amorphous GeS2, reaction Ge-S + NH3 → Ge-NH2 + H-S of one molecule with one Ge-S bond, at one 2.23 Å bond picked as typical, with the attacked Ge bonded to 4 S, and the leaving S to 2 Ge at an angle of 109° to the bond
functional: PBE0-D3(BJ) on r2SCAN+rVV10 geometries
remark: a learned potential made the glass
calculated E_g(Γ) before the molecule arrives: 2.79 eV
calculated Γ–Γ gap of the periodic cell at the reactant-complex geometry: 2.85 eV
calculated band gap E_g of the simulation cell (Γ point, product): 3.05 eV

clean GaAs(001)-β2(2×4), neutral Cd atom on Ga's site, 2.55 nm² cell
functional: r2SCAN+rVV10
remark: this method missed its lab check; a carrier lies partly on the slab's underside; may include the trapping of the dopant's carrier
E_seg(L6→L2, fourfold), negative for favourable segregation: -0.10 eV
segregation energy from the sixth atomic layer to the second atomic layer (a threefold site), negative if favourable: -0.46 eV
segregation energy from the sixth to the fourth atomic layer, negative if favourable: -0.34 eV

bare WC(0001), ending in W, ordered monolayer of the phosphonic acid C6H7O3P (R-PO(OH)2 → RPO3H* + ½ H2, R = phenyl), packing density 4.55 molecules/nm², 2 per supercell
functional: rev-vdW-DF2
average number of bonds anchoring the adsorbate to the surface: 3 per molecule
average distance from the adsorbate's O to the surface W atoms it is bonded to: 2.24 Å

the gas-phase abstraction AlF3 + GeH3 → AlF2 + GeH3F
functional: transition-state theory with Eckart tunneling on ωB97M-V//ωB97X-D3(BJ)
remark: in ωB97M-V at 300 °C it's limited by the products' separation, so only an upper bound
log₁₀ of the rate coefficient in cm³ molecule⁻¹ s⁻¹ at 100 °C in the high-pressure limit: -25.6
log₁₀ of the rate coefficient in cm³ molecule⁻¹ s⁻¹ at 200 °C in the high-pressure limit: -22.1
log₁₀ of the rate coefficient in cm³ molecule⁻¹ s⁻¹ at 300 °C in the high-pressure limit: -19.8
log₁₀ of the rate coefficient in cm³ molecule⁻¹ s⁻¹ at 400 °C in the high-pressure limit: -18.5

gas-phase dissociative ionization e⁻ + BH(NMe2) → BH + NMe2⁺ (rearranged) + 2 e⁻
functional: ωB97M-V//ωB97X-D3(BJ)
remark: not checked against measurements
thermochemical threshold at 0 K: 10.33 eV

wurtzite Al0.75Sc0.25N:Zr with 6.25% cation-site substitution and 2.08% of cation sites vacant for charge compensation, +1% biaxially strained (0001) film, disorder represented by a single Al32Sc12Zr3N48 SQS, concerted polarization flip through the flat-layered hexagonal structure
functional: r2SCAN+rVV10
remark: not checked against measurements
polarization reversal barrier: 150.5 meV per formula unit
ΔE between final and initial polarization states, E_final − E_initial, with dopants kept on their original sites: 9.2 meV per formula unit
spontaneous polarization P_s (half the switched charge along c): 94.7 μC/cm2

protonolysis reaction MoOCl2I2(g) + HI(g) → MoOClI3(g) + HCl(g)
functional: ωB97X-D3(BJ)
Δ‡S at 298 K and 1 bar (singlet PES, referenced to separated reactants): -161.7 J/(mol K)
ZPE(TS) − ΣZPE(isolated reactants) for the singlet path: 0.6 kJ/mol

gaseous SiMe2(nBu), name: butyldimethylsilicon
functional: binary-encounter-Bethe (BEB) theory on G0W0 levels//ωB97X-D3(BJ)
remark: not checked against measurements
total electron impact ionisation cross-section at 50 eV: 21.6 Å²
total electron impact ionisation cross-section at 70 eV: 22.4 Å²
total electron impact ionisation cross-section at 100 eV: 21.4 Å²
total electron impact ionisation cross-section at 200 eV: 16.5 Å²
total electron impact ionisation cross-section at 500 eV: 9.43 Å²
total electron impact ionisation cross-section at 1000 eV: 5.66 Å²

gas-phase oxygen transfer Ir(hfac)(CO) + N2O → IrO(hfac)(CO) + N2, hfac: hexafluoroacetylacetonate
functional: r2SCAN-D4//ωB97X-D3(BJ)
remark: the same calculation in ωB97M-V missed its lab check on activation energies; strong spin-orbit coupling is left out; a far lower saddle may exist
singlet TS enthalpy relative to isolated reactants (T = 298 K): -25.6 kJ/mol

t-ZrO2:Y (P42/nmc) with 12.5% Y on the cation sublattice and 3.12% charge-compensating V_O on the O sublattice, in-plane lattice fixed to the polar phase's (001) plane at -2% biaxial strain, most stable orientation of this phase, one Zr28Y4O62 special quasirandom structure
functional: HSE06 on r2SCAN+rVV10 geometries
remark: not checked against measurements
calculated band gap E_g (counting any defect levels): 5.53 eV

bare RuAl(110), ordered monolayer of the phosphonic acid C4H11O3P (R-PO(OH)2 → RPO3* + H2, R = butyl), 3.19 molecules per nm², 2 per cell
functional: r2SCAN+rVV10 on rev-vdW-DF2 geometries
remark: this kind of calculation missed its lab check; r2SCAN+rVV10's magnetism here may be an artefact; such changes were mostly too negative; the molecules pull a cation off the surface, and may etch it
ΔWF upon coating: -1.43 eV

added Y atom in a-Si:H (H content 10 at.%), ground-state site in each structural model, averaged over models
functional: r2SCAN+rVV10 on r2SCAN geometries
remark: not checked against measurements; a learned potential made the glass; charge or spin leaves the guest in some cells; inside a band
triple donor level (3+/2+) above E_v: -0.10 eV

wurtzite AlN alloyed with Zn and Zr at 8.33% and 8.33% of the cation sites, respectively, -2% biaxially strained (0001) film, disorder represented by a single Al40Zn4Zr4N48 SQS, concerted polarization flip through the flat-layered hexagonal structure
functional: r2SCAN+rVV10
transition-state cell volume normalized per cation site: 19.52 Å3
c/a ratio at the transition state: 1.512
calculated band gap E_g (at the transition state): 2.25 eV

non-crystalline In–Ga–Zn oxide with [In]:[Ga]:[Zn] = 1:3:2, H atom (of a hydroxyl; nearest O at 0.977 and 1.84 Å; its O has Zn at 1.94 Å (which has 5 O), In at 2.13 Å (4 O)) at interstitial H (charge -1; as a hydroxyl; nearest metals Zn at 2.3 Å, Zn at 2.4 Å, Ga at 2.6 Å, In at 2.6 Å and In at 3.0 Å)
functional: HSE06 on r2SCAN geometries
remark: such values missed their lab check, which had only other elements; a learned potential made the glass; metals trap two of the electrons, and in HSE06 such forms are almost never as stable as charge +1
C_Q(²H): 0.251 MHz
quadrupolar asymmetry: 0.07

slab of AlN(10-10) with one OH adsorbed at each top-layer Al site and one H at each top-layer N site, etch step *Al + *NH2 + HBr(g) → *Al-Br + NH3(g) (HBr turning NH2 into NH3; once the site has reacted with 1 HBr), supercell cross-section 0.93 nm²
functional: RPBE//r2SCAN+rVV10
remark: not checked against measurements; other bonds change too; the surface is metastable, as it has a lower form
ΔE on going from isolated reactants to isolated products at the preferred site among those tested: 0.36 eV

interstitial Mg in amorphous SrTiO3, q = +2, midgap Fermi level, mean over the most stable site in each supercell
functional: DFT-r2SCAN
remark: not checked against measurements; a learned potential made the glass
solution energy referenced to bulk Mg: -3.38 eV
dissolution energy with respect to a free Mg atom: -5.09 eV

non-crystalline In–Ga–Zn oxide with [In]:[Ga]:[Zn] = 2:1:3, Ga atom (bonded to 4 O at 1.81 to 1.88 Å), quenched sample no. 5, free of defects
functional: LAK on r2SCAN geometries
remark: such values missed their lab check; a learned potential made the glass
⁷¹Ga quadrupole coupling C_Q (eQV_zz/h): -18.3 MHz

Re (P63/mmc), [0001] tensile deformation with full transverse and shear relaxation
functional: DFT-r2SCAN
remark: in r2SCAN the structure is unstable, or nearly so, even before it's strained
shortest interatomic distance d(Re–Re) at the highest stress for pairs that were neighbours before straining: 2.67 Å
d_max(Re–Re) at peak stress over the neighbour pairs of the undeformed lattice: 3.09 Å

a-InGaZnO4 (low density, 5.53 g/cc), O atom (neighbours Ga at 1.83 Å (which has 4 O), Ga at 1.85 Å (4 O), Zn at 2.06 Å (4 O)), quenched structure 8, no defects, broadening of 1 eV, energy axis shifted so the ZnO peak matches experiment
functional: LAK with a full core hole on r2SCAN geometries
remark: such values missed their lab check; a learned potential made the glass
O K-edge XANES onset energy at σ = 0.25 Mb: 532.41 eV
intensity-weighted mean energy of the O K-edge absorption (528–548 eV): 538.69 eV
O K-edge XAS peak position (1st of 3 peaks): 534.4 eV
O K-edge NEXAFS peak energy (2nd peak out of 3): 537.6 eV
energy of the 3rd of 3 absorption maxima at the oxygen K edge: 545.2 eV

monoclinic ZrO2, Rh(Zr), q = +2, S = 3/2, approximately C1 symmetry
functional: r2SCAN on HSE06 geometries
remark: a lower, rearranged state exists
N↑ − N↓ summed over all O atoms: 1.92 electrons
N↑ − N↓ summed over all Rh atoms: 1.11 electrons
N↑ − N↓ summed over all Zr atoms: -0.03 electrons

N1 Ti1 (Fm-3m), vacancy-assisted Cd migration, on the N sublattice, in a pair with one N vacancy
functional: PBEsol on r2SCAN geometries
remark: not checked against measurements; activation energies built on it missed their lab check
migration barrier in all three dimensions: 3.24 eV
energy of the highest solute–vacancy exchange transition state above the lowest-energy solute–vacancy pair: 1.78 eV

interstitial H in amorphous Sn-Zn-O with an Sn/Zn atomic ratio of 2/1, site mean
functional: HSE06 (relaxed in HSE06) + transition-state theory with r2SCAN prefactors
remark: a learned potential made the glass; not checked against measurements; in r2SCAN it would probably ionise first at most sites; a larger cell would probably lower r2SCAN's barrier at some sites
order of magnitude (log10) of the per-second rate of the lowest-barrier H hop among the metals at 100 °C, charge state -1: 2.4
order of magnitude (log10) of the per-second rate of the lowest-barrier H hop among the metals at 250 °C, charge state -1: 5.5
order of magnitude (log10) of the per-second rate of the lowest-barrier H hop among the metals at 400 °C, charge state -1: 7.2

C-type Y2O3, Ge(Y)–O(i) complex, charge 0, spin 1/2, on the Y site with 6 O at a mean 2.28 Å, about C1 symmetry, nucleus: Y with 7 O at 2.17 to 3.03 Å, 2.17 Å from the atom with the most spin
functional: DFT-HSE06
remark: this charge is never the stable one
net spin within the atom's Voronoi cell: -0.010 electrons
atomic s spin population ρ_s (PAW sphere): -0.001 electrons
p-orbital spin population in the atom's PAW sphere: -0.004 electrons
d-orbital spin population in the atom's PAW sphere: -0.012 electrons

amorphous In-Ga-Zn oxide (In:Ga:Zn = 2:1:1), metal with a share of the trapped electrons at an O vacancy (charge 0)
functional: r2SCAN ΔSCF
remark: not checked against measurements; a learned potential made the glass; some sites may ionize in a larger cell
Ga 2p BE shift vs. the defect-free film's Ga mean (average of 21 Ga sites): -0.28 eV
Ga 2p binding energy minus its mean value in the defect-free film (minimum over 21 Ga sites): -0.77 eV
Ga 2p chemical shift with respect to the average Ga 2p binding energy in the defect-free film, highest of 21 sites where that atom is gallium: 0.10 eV
1σ scatter in ΔE_B(Ga 2p) over 21 sites where the atom is Ga: 0.24 eV
average Ga 2p chemical shift for gallium bonded to 3 O (18 sites, relative to the mean gallium binding energy in the defect-free film): -0.32 eV
average Ga 2p chemical shift for gallium bonded to 4 O (3 sites, relative to the mean gallium binding energy in the defect-free film): -0.09 eV

nitrogen-doped InP (F-43m) with a dopant concentration of 6.1×10²⁰ atoms/cm³ (3.12% of the phosphorus replaced), periodic impurity array (q = 0), undoped r2SCAN+rVV10 latt. params., w/o SOC
functional: DFT-r2SCAN
remark: not checked against measurements
change in VBM energy due to doping, with the host atom cores as reference: -0.025 eV
spectral weight P_Km(k) of the valence band edge state: 97 %
proportion of the VBM wavefunction residing on N: 1.5 %
host-core-aligned shift of the conduction band minimum (CBM) with doping: -0.399 eV
conduction-band-edge spectral weight after doping: 72 %
fraction of the conduction band edge state on nitrogen: 4.2 %

reaction of HF with Si(GeH3)(SiH3)(OH)–GeH3 (model compound for SiGe) that cleaves the Si–Ge linkage in aqueous solution, 3 additional explicit water molecules, 1 M etchant, associative mechanism
functional: r2SCAN-D4/SMD//B3LYP-D4
remark: this method missed its lab check; the change with temperature is unreliable; ωB97M-V's barriers for Ge and SiGe are far above those from measured etch rates
log10 of the Eyring rate constant per bond (s⁻¹) at 80 °C and 1 M etchant: 0.6

Hf substituting for W in amorphous W4N, mean of the per-site values
functional: DFT-r2SCAN
remark: not checked against measurements; a learned potential made the glass
E_f of the substitutional defect relative to bulk Hf and bulk W: -0.40 eV

amorphous In-Ga-Zn oxide (In:Ga:Zn = 1:2:1), In atom (with a share of the trapped electrons; neighbours O at 2.04, 2.17 and 2.20 Å; nearest metal Ga at 2.85 Å; 1.79 Å from the defect) at an O vacancy (charge 0; the missing O was bonded to 1 In, 1 Ga and 1 Zn; nearest metals Ga at 1.7 Å, In at 1.8 Å, Zn at 1.9 Å, Ga at 3.7 Å and In at 4.0 Å)
functional: r2SCAN ΔSCF
remark: not checked against measurements; a learned potential made the glass
In 3d core-level shift (CLS) from the mean In binding energy in the pristine film: -0.18 eV

Ni(tmeda)Cl2* + AlH3* → Ni(tmeda)Cl* + AlH3Cl* over Al-terminated NiAl(100), tmeda: tetramethylethylenediamine
functional: r2SCAN+rVV10//rev-vdW-DF2
remark: this method puts whole depositions too far uphill
reaction energy for separately adsorbed reactants and products: -0.13 eV

gas-phase dissociative electron attachment e⁻ + Y(NH2)(NEtMe)2 → Y(NEtMe)2⁻ + NH2
functional: r2SCAN-D4//ωB97X-D3(BJ)
remark: not checked against measurements
thermochemical threshold at 0 K: 3.41 eV

Cu (Fm-3m), Al-W pair (Al on Cu's site and W on Cu's site), cell with 108 lattice sites, actual separation 4.42 Å, nominal site separation 4.37 Å, 2 mutual host neighbours
functional: DFT-r2SCAN
remark: this method missed its lab check on indium's pairs in Cu and Ag
binding energy of the complex (positive if association is favoured): 0.041 eV

regular Ga atom (as a self-trapping site) near the interface of amorphous Al2O3 on amorphous InGa3Zn2O8, d = 1.1 Å from interface 1 into a-InGa3Zn2O8, local coordination 4 × O
functional: DFT-HSE06
remark: one site in one model; shallow levels aren't counted
stable charge state q for any E_F in the a-InGa3Zn2O8 gap: 0.00 e